Computed values

dissociation of AuBr3 into AuBr2 and Br in the gas phase by r²SCAN-D4//ωB97X-D3(BJ) (remark: not checked against measurements; includes a large, rough spin-orbit shift) → 0 K bond dissociation energy 0.96 eV
the gas-phase dissociation Fe(CO)3(NMe3) → Fe(CO)2(NMe3) + CO by B2GP-PLYP-D3(BJ)//ωB97X-D3(BJ) (remark: not checked against measurements; spin-contaminated) → 0 K bond dissociation energy 1.99 eV
the gas-phase dissociation SiH2(OEt)2 → SiH2(OEt) + OEt by PBE0-D3(BJ)//ωB97X-D3(BJ) (remark: not checked against measurements; a structure keeps a stray imaginary mode) → 0 K bond dissociation energy 4.70 eV
gas-phase dissociation AlH2(OEt) → AlH(OEt) + H by B2GP-PLYP-D3(BJ)//ωB97X-D3(BJ) (remark: not checked against measurements) → 0 K bond dissociation energy 3.51 eV